Simulation summary

Task: estimate the DFT (r2SCAN) result for Pt7Cu2 in P-31m.
Answer: average volume of platinum atoms by Bader partitioning 15.8 Å^3 and average volume of copper atoms by Bader partitioning 10.3 Å^3